First-principles data

Task: estimate the r²SCAN result for FeCu5Al2 in P4/mmm.
Answer: minimum Cu–Al interatomic distance 2.55 Å, Cu–Cu nearest-neighbor distance 2.55 Å and minimum Fe–Cu interatomic distance 2.57 Å

Q: What does r²SCAN give for Ca2ZnAs2 in Ibam, No. 72?
A: The minimum Zn–As interatomic distance is 2.53 Å and the minimum Ca–As interatomic distance is 2.97 Å.

Task: estimate the r2SCAN+rVV10 result for Sr5SnS6 in C2/m, No. 12.
Answer: minimum Sn–S interatomic distance 2.98 Å and minimum Sr–S interatomic distance 2.98 Å

Q: What does r²SCAN give for La2W2C3 in P21/c, No. 14?
A: The minimum W–C interatomic distance is 1.97 Å and the minimum La–C interatomic distance is 2.62 Å.

Q: What does r²SCAN give for ZrCrZn11 in C2/m, No. 12?
A: The Zn–Zn nearest-neighbor distance is 2.52 Å, the minimum Cr–Zn interatomic distance is 2.56 Å and the minimum Zr–Zn interatomic distance is 3.03 Å.

Q: What does r²SCAN give for YNiCu4 in P-6m2, No. 187?
A: The Cu–Cu nearest-neighbor distance is 2.46 Å, the minimum Ni–Cu interatomic distance is 2.46 Å and the minimum Y–Ni interatomic distance is 2.86 Å.

Q: What does r2SCAN+U give for K2ScU3O11 in C2/c, No. 15?
A: The minimum U–O interatomic distance is 1.95 Å, the minimum Sc–O interatomic distance is 2.09 Å and the minimum K–O interatomic distance is 2.78 Å.

Task: estimate the r2SCAN+rVV10 result for CsLiGd2S4 in Cmcm, No. 63.
Answer: minimum Li–S interatomic distance 2.36 Å, minimum Gd–S interatomic distance 2.74 Å and minimum Cs–S interatomic distance 3.38 Å

Task: estimate the r²SCAN result for La3IrPt2Sn3 in P-62m.
Answer: minimum Ir–Sn interatomic distance 2.80 Å, minimum Pt–Sn interatomic distance 2.96 Å and minimum La–Pt interatomic distance 3.12 Å

Task: estimate the r²SCAN result for NbCoRhZn in F-43m.
Answer: minimum Co–Zn interatomic distance 2.63 Å, minimum Nb–Co interatomic distance 2.63 Å and minimum Nb–Rh interatomic distance 2.63 Å

Q: What does r²SCAN give for BaPdSn2 in Cmcm, No. 63?
A: The minimum Pd–Sn interatomic distance is 2.70 Å and the minimum Ba–Sn interatomic distance is 3.63 Å.

Q: What does r²SCAN give for ScInGa2 in P4/mmm, No. 123?
A: The minimum In–Ga interatomic distance is 2.97 Å and the minimum Sc–Ga interatomic distance is 2.97 Å.

Q: What does r²SCAN give for TiNb4 in Fmmm, No. 69?
A: The Nb–Nb nearest-neighbor distance is 2.81 Å and the Ti–Ti nearest-neighbor distance is 2.81 Å.

Q: What does r2SCAN+U give for SrCaCu2O4 in I4/mmm, No. 139?
A: The minimum Cu–O interatomic distance is 1.94 Å, the minimum Ca–O interatomic distance is 2.55 Å and the minimum Sr–O interatomic distance is 2.55 Å.

Task: estimate the r²SCAN result for PaRuPH in P4/nmm.
Answer: minimum Pa–H interatomic distance 2.31 Å and minimum Ru–P interatomic distance 2.42 Å

Q: What does r2SCAN+rVV10 give for Cs3MnZr7Cl20 in R-3c, No. 167?
A: The minimum Zr–Cl interatomic distance is 2.37 Å, the minimum Mn–Zr interatomic distance is 2.41 Å and the minimum Cs–Cl interatomic distance is 3.55 Å.

Q: What does r²SCAN give for CaLaRhAu in Amm2, No. 38?
A: The minimum Rh–Au interatomic distance is 2.87 Å, the minimum La–Rh interatomic distance is 2.97 Å and the minimum Ca–Au interatomic distance is 3.00 Å.

Task: estimate the r²SCAN result for LaYZnGa in F-43m, No. 216.
Answer: minimum La–Ga interatomic distance 3.18 Å, minimum La–Zn interatomic distance 3.18 Å and minimum Y–Zn interatomic distance 3.18 Å

Q: What does r²SCAN give for Tl3LaO6 in P21/m, No. 11?
A: The minimum Tl–O interatomic distance is 2.19 Å and the minimum La–O interatomic distance is 2.42 Å.

Q: What does r²SCAN give for AgGa2S4 in P-42m, No. 111?
A: The minimum Ga–S interatomic distance is 2.28 Å and the minimum Ag–S interatomic distance is 2.50 Å.

Q: What does r²SCAN give for Ba2Au3Al4Si in P-4m2, No. 115?
A: The minimum Au–Al interatomic distance is 2.65 Å, the minimum Al–Si interatomic distance is 2.66 Å and the minimum Ba–Al interatomic distance is 3.48 Å.

Q: What does r2SCAN+U+rVV10 give for MnH2F6 in C2/c, No. 15?
A: The minimum H–F interatomic distance is 0.95 Å and the minimum Mn–F interatomic distance is 1.71 Å.

Task: estimate the r²SCAN result for La3CuAl in C2/m.
Answer: Cu–Cu nearest-neighbor distance 2.48 Å, Al–Al nearest-neighbor distance 2.67 Å, minimum La–Cu interatomic distance 2.86 Å and minimum La–Al interatomic distance 3.21 Å

Task: estimate the r2SCAN+rVV10 result for CsAgSrCl4 in P21/m, No. 11.
Answer: minimum Ag–Cl interatomic distance 2.46 Å, minimum Sr–Cl interatomic distance 2.89 Å and minimum Cs–Cl interatomic distance 3.28 Å

Q: What does r2SCAN+rVV10 give for Rb2MgThSe4 in P2/m, No. 10?
A: The minimum Mg–Se interatomic distance is 2.84 Å, the minimum Th–Se interatomic distance is 2.88 Å and the minimum Rb–Se interatomic distance is 3.37 Å.

Task: estimate the r²SCAN result for In9Sn4S17 in Pbam, No. 55.
Answer: minimum In–S interatomic distance 2.53 Å and minimum Sn–S interatomic distance 2.70 Å

Task: estimate the r²SCAN result for Sr3Pd6Bi2Sb in P-3m1, No. 164.
Answer: minimum Pd–Sb interatomic distance 2.65 Å, minimum Pd–Bi interatomic distance 2.75 Å and minimum Sr–Pd interatomic distance 3.11 Å

Task: estimate the r2SCAN+rVV10 result for AgIn12Bi6 in R-3, No. 148.
Answer: minimum Ag–Bi interatomic distance 2.92 Å and In–In nearest-neighbor distance 3.04 Å

Q: What does r²SCAN give for GdCo5P3 in Pnma, No. 62?
A: The minimum Co–P interatomic distance is 2.13 Å and the minimum Gd–P interatomic distance is 2.79 Å.

Task: estimate the r²SCAN result for Ca2PtCu3Sn4 in P-4m2, No. 115.
Answer: minimum Cu–Sn interatomic distance 2.52 Å, minimum Pt–Sn interatomic distance 2.63 Å and minimum Ca–Sn interatomic distance 3.37 Å

Q: What does r²SCAN give for MnFeCo4Ga2 in R-3m, No. 166?
A: The minimum Fe–Co interatomic distance is 2.43 Å, the minimum Co–Ga interatomic distance is 2.44 Å and the minimum Mn–Co interatomic distance is 2.47 Å.

Task: estimate the r²SCAN result for BaCu2GaGe in P4/nmm, No. 129.
Answer: minimum Cu–Ge interatomic distance 2.51 Å, minimum Cu–Ga interatomic distance 2.55 Å and minimum Ba–Ge interatomic distance 3.37 Å